Calculated properties

G0W0@r2SCAN + r2SCAN relaxation energies predicts that nitrogen at an interstitial site (N$_\text{i}$) in B-Ta$_2$O$_5$ in #15 (remark: a lower state may be missing; the host's gap is unsure; not converged with the cell's size; not checked against measurements) has an acceptor ionization energy (-/0) of 2.86 eV. ωB97M-V with measured sublimation enthalpies and rev-vdW-DF2's formation energy of the solid predicts that the reaction [RuF5]2(g) + 11 SiH2I2(g) → Ru2Si3(s) + 5/2 SiF4(g) + 11/2 SiI4(g) + 11 H2(g) (remark: this method missed its lab check) has an enthalpy change of the reaction at 298 K of -26.23 eV. harmonic transition-state theory on optB88-vdW//rev-vdW-DF2 predicts that CH$_3$CHCH$_2$* → CH$_3$CCH$_2$* + H* on the Al-terminated RuAl(100) surface (remark: the same calculation in rev-vdW-DF2 missed its lab check on barriers) has a log10 k$_{fwd}$ (s⁻¹) at 200 °C of 2.0, a log10 k$_{fwd}$ (s⁻¹) at 300 °C of 3.8, a log10 k$_{fwd}$ (s⁻¹) at 400 °C of 5.2, a lg(k$_{rev}$/s⁻¹) at 300 °C, site-normalised, unit coverages of 5.8 and a log10 of the reaction probability per gas-surface collision at 300 °C of -5.2. transition-state theory with Eckart tunneling on ωB97M-V//ωB97X-D3(BJ) gives the gas-phase oxidative-addition reaction [Rh(acac)(CO)] + CH$_4$ → [RhH(acac)(CH$_3$)(CO)] (acac: acetylacetonate) (remark: this method missed its lab check on rates; overstated, as the saddle lies below the reactants; may be far slower at low pressure) a log10 per-collision reaction probability (HPL, 100 °C) of -1.9, a log10 per-collision reaction probability (HPL, 200 °C) of -2.3, a log10 per-collision reaction probability (HPL, 300 °C) of -2.6 and a log10 per-collision reaction probability (HPL, 400 °C) of -2.7. ωB97M-V/C-PCM//B3LYP-D4 gives rupture of the Si–O linkage of SiF$_3$-OSi(OH)$_3$ (a molecular model of SiO$_2$) in water on attack by HO$_2$⁻ (whose O–O linkage stays intact) (plus 3 explicit H2O, etchant conc. 1 M, proceeding associatively on a path other than the lowest found) (remark: this method missed its lab check; the vibrations don't confirm a saddle) an overall free-energy barrier ΔG‡ (25 °C, largest climb from the reactants or any earlier minimum) of 65.1 kJ/mol. ωB97M-V//ωB97X-D3(BJ) predicts that the reactant complex of the gas-phase ligand exchange Mo(CH2CHCH2)Cp(CO)2 + AlH3 → MoH(CH2CHCH2)(CO)2 + AlH2Cp (multiplicity: singlet) (remark: not checked against measurements) has an enthalpy at 298 K with respect to the infinitely separated reactants of -57.0 kJ/mol. DD-r2SCAN gives a cadmium-on-silicon substitution (Cd$_\text{Si}$) in zinc-blende Si$_{0.5}$Ge$_{0.5}$ in #216 (alloy with ordered site occupancy, spin-only moment 1 μ_B at charge state -1, 0 μ_B at charge state -2) (remark: such values missed their lab check) a FWHM at 0 K of the luminescence from electron capture by a centre of charge -1 of 0.12 eV and a luminescence band width at 0 K for capture of a hole by the defect with charge -2 of 0.06 eV. r2SCAN+rVV10 gives tetragonal (P42/nmc) ZrO2 with Gd on 6.25% of the cation sites and compensating vacancies on 1.56% of the O sites (clamped to the polar phase's (111) plane at +2% biaxial strain, in its own lowest orientation, one quasi-random Zr30Gd2O63 cell) (remark: the tetragonal cell is distorted, and is tetragonal only on average) a crystallographic density of 6.084 g/cm3 and an effective frequency of the polar phonons of 197 cm⁻¹. r2SCAN gives an In atom (bonded to 7 O; 2.96 Å from the defect) at interstitial H (charge -1; as a hydroxyl; nearest metals Zn at 2.3 Å, In at 2.6 Å, In at 2.7 Å, In at 3.0 Å and In at 3.0 Å) in amorphous multicomponent oxide with In, Ga and Zn cations in a mole ratio of 2:1:1 (remark: not checked against measurements; a learned potential made the glass; it may ionize in a larger cell; metals trap two of the electrons, and in HSE06 such forms are almost never as stable as charge +1; without the cell's charged background, about 0.2 eV higher per unit of positive charge; with the core hole its sign may differ) an initial-state In 1s core-level binding energy shift relative to the In average in the defect-free film of 0.12 eV and an initial-state In 1s core-level binding energy shift relative to the same atom in the defect-free structure of 0.34 eV. r2SCAN predicts that LaRuSi in #129 (r²SCAN geometry) has a ρ₀λ product along a (constant mean free path approximation) of 17.6 ×10⁻¹⁶ Ω m², a (ρ₀λ)_c, constant mean free path of 12.5 ×10⁻¹⁶ Ω m² and a constant-mean-free-path ρλ (harmonic mean over the three principal axes) of 15.5 ×10⁻¹⁶ Ω m². r2SCAN-D4//ωB97X-D3(BJ) predicts that the gas-phase dissociative electron attachment e⁻ + Cu(nacnac)(NH3) → Cu(NH3) + nacnac⁻ (nacnac: N,N'-dimethyl-2,4-pentanediiminato) (remark: not checked against measurements) has a thermochemical threshold at 0 K of 2.09 eV. r2SCAN gives a free-standing 0.62 nm thick (111) film of NiSi$_2$ in #225 (atomic layers: 6, termination: Si on Ni (both surfaces), as-cut outer layer spacing: 0.78 Å, adsorbate: H (ordered, top surface), coverage: 8 atoms/nm², temperature: 300 K, current direction: [1-21]) (remark: not checked against measurements; magnetic here, unlike the bulk, perhaps spuriously) a G$_{ball}$/W of 4.27 G₀/nm, an area-specific ballistic conductance G$_{bal}$/A of 0.533 ×10¹⁵ S/m², a ballistic conductance per unit area normalised by its bulk value of 0.932, a fraction of bulk conductivity at the same constant scattering time of 0.906 and a majority-spin fraction of the ballistic conductance of 38 %. RPBE//rev-vdW-DF2 predicts that *CH$_2$CHCH$_2$ → *CH$_2$CCH$_2$ + *H over Mo(321) has an activation energy (E$_a$) relative to the adsorbed reactant state of 1.26 eV. DD-RSH-CAM gives Ru on Al's site in α-Al2O3 in R-3c a distance between Ru and its nearest neighbor O in the +3 charge state of 1.86 Å, a Ru displacement from the ideal lattice site, charge state +3 of 0.14 Å, a distance between Ru and its nearest neighbor O in the +2 charge state of 1.88 Å, a Ru displacement from the ideal lattice site, charge state +2 of 0.06 Å, a distance between Ru and its nearest neighbor O in the +1 charge state of 1.93 Å and a Ru displacement from the ideal lattice site, charge state +1 of 0.06 Å. PBEsol predicts that a perovskite cell of 8 CaTiO$_3$ units with 1 of its titanium atoms replaced by silicon (SG P-1, σ$_{ij}$ = 0, pseudocubic a ≤ b ≤ c) (remark: the same calculation in r2SCAN+rVV10 missed its lab check) has a soft-mode frequency ω$_s$ in the a direction of 71 cm⁻¹, a soft-mode frequency (E ∥ b) of 71 cm⁻¹, a soft-mode frequency along the c axis of 61 cm⁻¹, a soft-mode fraction of the ionic dielectric constant along a of 0.18, a soft-mode fraction of the ionic dielectric tensor component ε$_{ion}$,bb of 0.38 and a Δε$_{soft}$/ε$_{ion}$ along c of 0.67. HISS gives O_i defect in amorphous In-Ga-Zn oxide, cation ratio In:Ga:Zn = 1:2:1 (at a site where it rests at charge 0 as a peroxide ion, with O bonded to In at 2.14 Å, In at 2.20 Å, and O bonded to Zn at 2.01 Å, Zn at 2.21 Å, In at 2.25 Å) (remark: a learned potential made the glass; not checked against measurements, and a related check on crystals missed; a single hole may be bound too weakly; one site in one model) an effective correlation energy U_eff of -1.56 eV. scalar-relativistic r2SCAN predicts that an isolated pair of neutral Ca and La atoms (lowest electronic state found, the interaction energy over the bare nuclei's repulsion) (remark: not checked against measurements; r2SCAN's free La atom has a configuration that isn't the lowest in CCSD(T)) has a screening function χ at an internuclear separation of 1 Å of 0.0108, a screening function χ at an internuclear separation of 1.1 Å of 0.00790, a screening function χ at an internuclear separation of 1.2 Å of 0.00585, a screening function χ at an internuclear separation of 1.3 Å of 0.00436, a screening function χ at an internuclear separation of 1.4 Å of 0.00329 and a screening function χ at an internuclear separation of 1.5 Å of 0.00247. r2SCAN+rVV10 gives C6H6 adsorbed on OH-terminated amorphous SiO$_2$ (4.1 OH nm⁻²) (supercell area of 1.45 nm²) (remark: not checked against measurements; one patch of a glass that a learned potential made; the slab has a lower form) an energy of molecular adsorption, with negative values meaning bound of -0.66 eV. harmonic transition-state theory on optB88-vdW//rev-vdW-DF2 gives the reaction Cu(dmap)2* → Cu(CH3N(CH3)CH2CH(CH2)O)(dmap)* + H* on Al-terminated θ-CuAl2(001) precovered with 15.9 Al per nm² (1.83 nm² cell, dmap: 1-dimethylamino-2-propoxide) (remark: the same calculation in rev-vdW-DF2 missed its lab check on clean surfaces' barriers; the surface itself rearranges; only an estimate, as no saddle converged; may be too fast, as any rise to the separated fragments isn't counted) a log10 of the reaction probability per gas-surface collision at 300 °C of 0.0. rev-vdW-DF2 gives an adlayer of NiCp on Ni/Si-terminated NiSi(010) (axes b < a < c) (A = 1.16 nm²) (remark: not checked against measurements; the surface itself rearranges) an adlayer formation energy per adsorbate at 3.5/nm², with bulk Ni, gaseous CH$_4$ and gaseous H$_2$ as reference states of 4.52 eV. r2SCAN + transition-state theory with a kT/h prefactor gives silicon dangling bond with two N neighbors and one O neighbor, near the interface between Si(001) and Si$_4$O$_5$N$_2$ (4.1 Å into the amorphous Si4O5N2 from interface 1, total charge 0, reaction: Si-F + H2O → Si-OH + HF) (remark: one path at one site in one model; an end point may not be fully relaxed; the path dips below its end; the products have a lower arrangement; not checked against measurements) a base-10 logarithm of the reverse rate constant (s⁻¹) including zero-point energy at 125 °C of 3.4 and a base-10 logarithm of the reverse rate constant (s⁻¹) including zero-point energy at 400 °C of 7.5. ωB97M-V//ωB97X-D3(BJ) gives dissociative electron ionisation of isolated SnF$_3$(NH$_2$) (products: SnF$_3$, NH$_2$⁺, 2 e⁻) (remark: not checked against measurements) a thermochemical threshold at 0 K of 14.21 eV. HSE06 predicts that wurtzite ZnO containing 33.3 at.% beryllium relative to total cations (fully relaxed, single Zn$_{32}$Be$_{16}$O$_{48}$ SQS) (remark: not checked against measurements) has an open-circuit LA velocity along c, v$_L$^D of 7.09 km/s. ωB97M-V//ωB97X-D3(BJ) gives gaseous Rh(MeCp)(CO) (name: carbonyl(methylcyclopentadienyl)rhodium) (remark: a ground state's spin is unsure) a Rh 4d contribution to the orbital from which the electron is removed in vertical ionisation of 50 %, a C 2p contribution to the orbital from which the electron is removed in vertical ionisation of 43 %, an O 2p contribution to the orbital from which the electron is removed in vertical ionisation of 4 % and a root-mean-square radius of the orbital emptied on vertical ionisation of 1.8 Å. LAK on r2SCAN geometries gives an O atom (bonded to 4 In; 2.77 Å from the defect) at interstitial H (charge +1; as a hydroxyl; nearest metals In at 2.6 Å, In at 2.7 Å, In at 2.8 Å, In at 2.9 Å and In at 3.1 Å) in amorphous form of In$_2$O$_3$ (remark: such values missed their lab check; a learned potential made the glass) a ¹⁷O NMR quadrupolar coupling parameter C_Q of 1.55 MHz. r2SCAN+rVV10 gives monoclinic (P21/c) ZrO2 with Ca on 3.12% of the cation sites and Nb on 6.25% of the cation sites (stress-free, one quasi-random Zr29Nb2CaO64 cell) (remark: not checked against measurements) an ε$_∞$ (mean) of 4.96. ωB97M-V without VV10//ωB97X-D3(BJ) gives gaseous IrBr(CO)2 (name: bromodicarbonyliridium) (remark: not checked against measurements) a mean static electronic polarisability of 13.3 Å^3. optB86b-vdW gives a 5-layer MoSe$_2$ slab with the stacking sequence AbA BcB AbA BcB AbA (stacking sequence read from the bottom up, capital letters denote anions) (remark: not checked against measurements) a valence band maximum with respect to the top-surface vacuum level of -5.160 eV and a conduction band minimum relative to the top vacuum level of -4.223 eV. ωB97M-V//ωB97X-D3(BJ) gives removal of one neutral PH$_3$ fragment from the free Co(CO)$_2$(NO)(PH$_3$)⁻ ion to leave Co(CO)$_2$(NO)⁻ (remark: not checked against measurements; spin-contaminated) an energy of dissociation at 0 K of 0.24 eV. PBEsol + Boltzmann transport with a constant mean free path predicts that A15 Mo$_3$Pt in #223 (r²SCAN geometry) (remark: not checked against measurements; the lattice has imaginary phonons at 295 K in one or more functionals) has an orbital magnetoresistance with the field perpendicular to the current (three-axis average, field × mean free path = 100 T nm) of 4.2 %, an orbital magnetoresistance with the field perpendicular to the current (three-axis average, field × mean free path = 1000 T nm) of 73 %, an orbital Δρ/ρ (B ∥ I, three-axis average, Bℓ = 100 T nm) of 1.5 % and an orbital Δρ/ρ (B ∥ I, three-axis average, Bℓ = 1000 T nm) of 19 %. r2SCAN-D4//ωB97X-D3(BJ) gives the gas-phase electron-impact dissociative ionization e + RhF$_5$ → RhF$_4$⁺ + F + 2e (remark: not checked against measurements; a ground state's spin is unsure) a thermochemical threshold at 0 K of 14.15 eV. HSE06 on r2SCAN+rVV10 geometries gives a freestanding (110)-oriented monoclinic ZrO$_2$ (P21/c) thin film with a thickness of 3 cation layers (bare surfaces) (remark: this method missed its lab check; the k-mesh can miss a band edge) an ionization energy from the bulk VBM at the surface with the higher vacuum level of 6.73 eV and an ionization energy (IE) from the bulk VBM to the lower of the two faces' vacuum levels of 6.61 eV.